Calculated properties

When an isolated pair of neutral Co and Tc atoms (lowest electronic state found, relative to the separate atoms) is calculated with scalar-relativistic LDA (remark: not checked against measurements), the energy relative to the separated atoms at R = 1.2 Å is 30.65 eV, the energy relative to the separated atoms at R = 1.3 Å is 15.35 eV, the energy relative to the separated atoms at R = 1.4 Å is 6.476 eV, the energy relative to the separated atoms at R = 1.5 Å is 1.494 eV, the energy relative to the separated atoms at R = 1.6 Å is -1.426 eV and the energy relative to the separated atoms at R = 1.8 Å is -4.032 eV. We ran PBEsol + Landauer transport on the interface between bcc Mo(110) and CsCl-structured ScAl(110) (stacking from bottom to top, 9:4 coincidence cell, strain ≤ 0.4%, close-packed rows rotated by 19° from one crystal to the next) (remark: the same calculation in r2SCAN missed its lab check on sharp joins of pure metals; an idealized interface) and found that its resistance-area product is 3.17 fΩ m², its average electron reflection coefficient, incident from the bottom Mo is 83.1 %, its averaged electron reflection probability from the overlying ScAl side is 46.7 % and its specific Landauer conductance (per unit area) is 0.2046 ×10¹⁵ S/m². We ran PBEsol (partly with r2SCAN force constants) + T-matrix and Boltzmann transport on N_C in 4H-silicon carbide in P6₃mc (4H structure, h site of the C sublattice, defect charge +1, 1 × 10^20 defects per cm³, scattering by free carriers omitted) (remark: the same calculation in r2SCAN missed its lab check on dopants that give free carriers; the defect's scattering is probably a little low) and found that its average phonon-defect scattering rate at 2 THz due to force-constant changes only is 0.0029 ns⁻¹, its average phonon-defect scattering rate at 3 THz due to force-constant changes only is 0.016 ns⁻¹, its average phonon-defect scattering rate at 4 THz due to force-constant changes only is 0.060 ns⁻¹, its average phonon-defect scattering rate at 6 THz due to force-constant changes only is 0.38 ns⁻¹, its average phonon-defect scattering rate at 8 THz due to force-constant changes only is 2.1 ns⁻¹ and its average phonon-defect scattering rate at 12 THz due to force-constant changes only is 7.5 ns⁻¹. When the aqueous conversion of [Ta(H3SiO4)2(OH)3(H2O)] (distorted octahedral, singlet, ligand bound by 2 O, protonated at O ×6) to [TaO(H3SiO4)2(OH)(H2O)2] (octahedral, singlet, ligand bound by 2 O, protonated at O ×6) (balanced by liquid water; ligand, in any protonation state: silicate) is calculated with ωB97M-V/SMD//B3LYP-D4 with no outer waters (remark: not checked against measurements), the standard Gibbs energy change (ΔG°, 25 °C) is 13.1 kJ/mol. When an Ag atom dissolved interstitially in amorphous SiO₂ (ensemble mean over amorphous models, lowest-energy site in each) is calculated with r2SCAN+rVV10 on r2SCAN geometries (remark: not checked against measurements; a learned potential made the glass; an electronic state is unsure; inside a band), the charge-state transition level (2+/+) referenced to the VBM is -0.88 eV. When gaseous Ru(NMe2) (name: (dimethylamido)ruthenium) is calculated with PBE0-D3(BJ)//ωB97X-D3(BJ) (remark: not checked against measurements; not a one-electron transition, so may not be a spectrum's first strong band), the vertical IE is 6.70 eV. We ran PBEsol ΔSCF on r2SCAN+rVV10 geometries on an F atom (in F5W; bonded to W, and to Hf of the surface; one of 2 alike) of reacted WF6 (split into F5W (on Hf and O) and F (on Hf)) on bare (1̄11) surface of monoclinic HfO₂ (adsorbed at a surface density of 0.76 × 10¹⁴ per cm²) (remark: its lab check passed, but had no case like this; other products may be lower) and found that its F 1s core ionization energy (relative to the vacuum level of the surface with no adsorbate, calibrated using one experimental peak) is 689.64 eV. When an O vacancy near the interface of amorphous HfO2 on amorphous Al2O3 (1.7 Å into the amorphous HfO2 from interface 2, at a site bonded to 1 Al + 2 Hf) is calculated with TASK (remark: one site in one model; includes a wider rearrangement of the stack; the carrier is trapped on other atoms nearby; not converged with the cell's size; a lower structure may be missing; the same calculation in HSE06 missed its lab check), the (+2/+1) charge transition level above the a-HfO₂ VBM is 3.74 eV. When a short-circuited RhAl(001)/Al₀.₆₇Sc₀.₃₃N(0001)/RhAl(001) capacitor with a wurtzite film and Rh-terminated electrodes (8 cation layers, cation-ordered alloy with the minority species in zigzag chains, CsCl-structured RhAl strained into lattice match with the film, sharp-interface monodomain model) is calculated with r2SCAN+rVV10 (remark: not checked against measurements; the electrode is strained by up to 5.3%), the out-of-plane zero-field polarization of the structure at the film center, relative to the layered hexagonal phase is 100.0 μC cm⁻², the electric displacement field (D) at the film midplane is 97.3 μC cm⁻² and the relative change in out-of-plane lattice spacing from bulk to film center at the same in-plane lattice is -0.6 %. When Ge on Ga's site next to O on N's site in wurtzite GaN in P63mc (charge 0) is calculated with r²SCAN, the average net Bader charge of 4 nitrogen atoms at a distance of 3.2 Å from the defect centre is -1.61 e, the average net Bader charge of 2 nitrogen atoms at a distance of 3.5 Å from the defect centre is -1.61 e, the average net Bader charge of 2 nitrogen atoms at a distance of 3.7 Å from the defect centre is -1.60 e and the average net Bader charge of 3 gallium atoms at a distance of 4.2 Å from the defect centre is 1.62 e. We ran r2SCAN with HSE06 band edges on Al on Zr's site in ZrO2 in P42/nmc (in the growth that favours it most, with chemical potentials relative to the elements of -6.62 eV for Al and -8.96 eV for Zr) (remark: not checked against measurements) and found that its formation energy in the +2 charge state with the Fermi level at the valence band maximum is -0.39 eV, its formation energy in the +1 charge state with the Fermi level at the valence band maximum is 0.74 eV, its formation energy in the 0 charge state with the Fermi level at the valence band maximum is 2.58 eV, its formation energy in the -1 charge state with the Fermi level at the valence band maximum is 3.60 eV and its ΔHf (EF = E_VBM + Eg/2) is 0.74 eV. When wurtzite-structure AlN containing 16.7 at.% beryllium and 16.7 at.% hafnium relative to total cations (zero stress, one Al₃₂Be₈Hf₈N₄₈ special quasirandom structure (SQS)) is calculated with HSE06, the √(C33^D/ρ) is 7.99 km s⁻¹. We ran transition-state theory on r2SCAN+rVV10 on the reaction O-H* + Hf(MeCp)2Me(OMe) → O-Hf(MeCp)2Me* + MeOH (Hf(MeCp)2Me(OMe) = methoxo(methyl)bis(methylcyclopentadienyl)hafnium) at a full inhibitor layer of butylphosphonic acid (bound by BuPO3H2 + OH* → PC4H10O3* + H2O; 3.4 per nm²), less one molecule per cell, on amorphous SiO2 with 4.1 OH per nm² (1.45 nm² cell, gas at 10 Pa) (remark: not checked against measurements; a spectator ligand has slipped on or left its metal; from a constrained structure, not a true saddle; one patch of a glass that a learned potential made; the separated products may be too high; the slab has a lower form; with estimated vibrations) and found that its log10 of the net rate per site in s⁻¹ at 150 °C, for this reaction in the absence of competing ones is -12.6, its log10 of the net rate per site in s⁻¹ at 250 °C, for this reaction in the absence of competing ones is -11.1 and its log10 of the net rate per site in s⁻¹ at 350 °C, for this reaction in the absence of competing ones is -10.1. We ran r2SCAN on PBEsol geometries on randomly placed interstitial O atoms in TiSi2 in Fddd (6.2 per 100 lattice sites) (remark: the interstitials may not be on their most stable site) and found that its DOS at EF is 0.30 states/(eV atom). We ran ωB97M-V//ωB97X-D3(BJ) on cleavage of the IrO₃–O bond in gas-phase IrO₄ (remark: not checked against measurements; unsure, as CCSD(T) disagrees; the double hybrid and the other functionals disagree) and found that its dissociation energy at 0 K is 1.97 eV. We ran HSE06 on Taᵢ in silicon-I (total spin moment of 3 μB in the +2 charge state and 2 μB in the +1 charge state) (remark: the spin is unsure; such values missed their lab check) and found that its reorganization energy in charge state +2, from the optimized geometry of charge state +1 is 0.08 eV, its Huang-Rhys parameter for charge state +2, from the relaxed geometry of charge state +1 is 3.0, its ħω_eff, charge state q = +2, along the +2/+1 configuration coordinate is 27 meV, its reorganization energy in charge state +1, from the optimized geometry of charge state +2 is 0.08 eV, its Huang-Rhys parameter for charge state +1, from the relaxed geometry of charge state +2 is 2.8 and its ħω_eff, charge state q = +1, along the +2/+1 configuration coordinate is 29 meV. When W on Ga's site in zinc-blende GaP in F-43m (net spin 1 μB at charge 0 and 0 μB at charge -1) is calculated with HSE06, the charge-state transition level (0/-) referenced to the VBM is 1.54 eV and the charge-state transition level (0/-) under the CBM is 0.72 eV. When an O atom (bonded to 4 In; 3.79 Å from the defect) (the lower in coupling of 2 such) at an O vacancy holding two H (charge 0; as two H on metals; the missing O was bonded to 4 In; nearest metals In at 2.0 Å, In at 2.2 Å, In at 2.3 Å, In at 2.6 Å and In at 3.7 Å) in amorphous In2O3 is calculated with HSE06 on r2SCAN geometries (remark: such values missed their lab check; a learned potential made the glass), the ¹⁷O QCC (C_Q) is -2.28 MHz. When the sublimation of ZnCl₂ (framework structure, space group Pna21, 4 formula units per primitive cell) is calculated with rev-vdW-DF2 (remark: this method missed its lab check on differences between like compounds; this functional's sublimation energies depend on the pseudopotentials), the static sublimation energy without vibrational contributions is 130.1 kJ/mol and the enthalpy change on sublimation at 298 K is 126.7 kJ/mol. We ran GGA-PBEsol on wurtzite-structure AlN containing 33.3 at.% zinc and 16.7 at.% tantalum relative to total cations (zero stress, one Al₂₄Zn₁₆Ta₈N₄₈ special quasirandom structure (SQS)) (remark: the same calculation in r2SCAN+rVV10 missed its lab check) and found that its electronic dielectric constant in the basal plane is 6.21 and its high-frequency relative permittivity ε∞ along c is 6.78. When the aqueous equilibrium [Co(H2O)6]²⁺ + I⁻ ⇌ [CoI(H2O)5]⁺ + H2O is calculated with PBE0-D3(BJ)/SMD//B3LYP-D4 with no outer waters (remark: the same calculation in ωB97M-V/SMD missed its lab check; the method's mean absolute error on like measurements is 8.8 log units), the binding constant expressed as log10 K at 25 °C is 3.8. We ran ωB97M-V//ωB97X-D3(BJ) on gaseous LuF3 (name: lutetium trifluoride) (remark: not checked against measurements; unsure, as CCSD(T) disagrees) and found that its vertical IE is 13.57 eV. When Sn_Sb in zincblende indium antimonide in F4̄3m is calculated with HSE06 (remark: an unsure finite-size correction; spin-orbit coupling matters here, and is left out; may be too deep; this method missed its lab check), the charge-state transition level (0/-) referenced to the VBM is 0.10 eV and the charge-state transition level (0/-) under the CBM is 0.27 eV. We ran r2SCAN+rVV10 on r2SCAN geometries on an extra Na atom in amorphous Zn2SiO4 (Fermi level at mid-gap) (remark: not checked against measurements; a learned potential made the glass) and found that its lowest-energy charge state is 1 e.